AlTi in #123, N diffusing interstitially, N adjacent to 2 Al and 2 Ti at the highest saddle for diffusion parallel to the (001) plane | r²SCAN (remark: run without spin, though r2SCAN would give the crystal moments) | ħω of N (softer of two modes perpendicular to the path, fixed host): 51 meV | vibrational quantum of N for the higher of two modes orthogonal to the reaction coordinate (rigid host): 85 meV
Ni3Si in Pm-3m, interstitial N, most stable site, N next to 6 Ni | r²SCAN | smallest ħω of the three localized N modes in a rigid host lattice: 88 meV | N vibrational energy ħω (middle of three modes, frozen host lattice): 88 meV | highest of the three localised-mode energies of nitrogen (frozen host): 88 meV
Mo in Im-3m, interstitial N, most stable site, N next to 6 Mo | r²SCAN | smallest ħω of the three localized N modes in a rigid host lattice: 45 meV | N vibrational energy ħω (middle of three modes, frozen host lattice): 45 meV | highest of the three localised-mode energies of nitrogen (frozen host): 102 meV
IrAl in Pm-3m, interstitial N, most stable site without zero-point energy, N next to 4 Al and 2 Ir | r²SCAN (remark: the real crystal is probably full of vacancies, unlike this ideal one) | smallest ħω of the three localized N modes in a rigid host lattice: 56 meV | N vibrational energy ħω (middle of three modes, frozen host lattice): 71 meV | highest of the three localised-mode energies of nitrogen (frozen host): 107 meV